When a pair made of a sulfur dopant on a carbon site and a boron dopant on a carbon site in 4H-silicon carbide (4H polytype, charge 0, spin 1/2, on the hexagonal site of C and the quasi-cubic site of C, about C1 symmetry, nucleus: C with 4 Si at 1.88 to 1.89 Å, 3.56 Å from the atom with the most spin) is calculated with PBEsol on HSE06 geometries (remark: probably depends on the cell's size), the isotropic ¹³C hyperfine coupling constant is 30.9 MHz, the ¹³C anisotropic hyperfine parameter b (A∥ = a + 2b) is 0.12 MHz and the Voronoi spin population of the atom is 0.006 electrons.
When the reaction ZrBr4* → ZrBr4(g) at the added Zr atom (originally bonded to 6 F) on β-ZrF4(100) with one ZrF4 adunit (surface unit cell of 1.54 nm²) is calculated with r2SCAN+rVV10 (remark: not checked against measurements; a state may be metastable), the desorption energy (E_des) of the etch product is 1.39 eV.
When MoHCp(CO)3 adsorbed on Mo(110) precovered with 11.4 H per nm² (1.75 nm² cell) is calculated with optB88-vdW//rev-vdW-DF2 (remark: the same calculation in rev-vdW-DF2 missed its lab check on clean surfaces; it may split as it lands), the chemisorption or physisorption energy (negative if bound) is -4.24 eV.
We ran harmonic transition-state theory on rev-vdW-DF2 on the reaction Rh(MeCp)(chd)* → Rh(cyclo[C(CH2)CHCHCHCH])(chd)* + H* on Rh(211) precovered with 7.9 O per nm² (1.78 nm² cell, chd: 1,3-cyclohexadiene) (remark: this method missed its lab check on clean surfaces' barriers; the layer rearranges into a higher form than its reference, and a lower one may exist; may be too fast, as any rise to the separated fragments isn't counted) and found that its log10 of the reactive sticking probability at 300 °C, assuming no blocking by the layer is -0.4.
When an O atom (bonded to 3 In; 2.56 Å from the defect) at an O vacancy holding one H (charge +1; as H on metal; the missing O was bonded to 4 In and 1 Zn; nearest metals Zn at 2.1 Å, In at 2.3 Å, In at 2.3 Å, In at 2.5 Å and In at 2.7 Å) in a-In-Zn-O (cation ratio In:Zn = 2:1) is calculated with HSE06 on r2SCAN geometries (remark: such values missed their lab check; a learned potential made the glass), the ¹⁷O NMR quadrupolar coupling parameter C_Q is 5.71 MHz.
We ran r2SCAN+rVV10 on a single Mo adatom on graphene under 3% of biaxial tension (remark: this method missed its lab check on barriers; functionals disagree on its spin) and found that its adatom migration barrier for hopping in the most favourable direction is 0.005 eV.
We ran HSE on C_O-H complex near the a-SiO2/a-InGaZnO4 interface (1.7 Å deep in a-InGaZnO4, measured from interface 1) (remark: one site in one model; a metastable level; the passivant doesn't stay bonded at the defect; includes a wider rearrangement of the stack; an unsure charge correction; this method missed its lab check) and found that its thermodynamic transition level ε(+4/+3) relative to the valence band maximum of amorphous InGaZnO4 is 1.66 eV.
We ran LAK on r2SCAN geometries on an O atom (bonded to 1 Ga and 3 Zn; to 1 Ga and 2 Zn without the defect; 2.56 Å from the defect) at an O vacancy holding one H (charge -1; as H on metal; the missing O was bonded to 1 In, 1 Ga and 2 Zn; nearest metals Ga at 1.5 Å, Zn at 1.9 Å, In at 2.0 Å, Zn at 2.7 Å and Zn at 2.8 Å) in amorphous In-Ga-Zn-O (In:Ga:Zn = 5:1:6) (remark: such values missed their lab check; a learned potential made the glass; it may ionize in a larger cell; metals trap two of the electrons, and in HSE06 such forms are almost never as stable as charge +1) and found that its ¹⁷O NMR quadrupolar coupling parameter C_Q is -1.57 MHz.